DFT results

crystal & symmetry & system & theory & remark & DOS within ~0.4 eV of E$_{F}$ [states/eV per atom] \\
\hline
HfZrTaNb2N5 & Imm2 & - & r2SCAN meta-GGA & - & 0.360 \\
TaWMoN3 & R3 & under +0.75% of biaxial strain in the (0001) plane & WC & - & 0.505 \\
TaWS3Se & P3m1 & - & r2SCAN+D3(BJ) & - & 0.323 \\
hexagonal Be$_{3}$Y$_{2}$As$_{4}$ & No. 187 & - & rSCAN & doubtful & 0.192 \\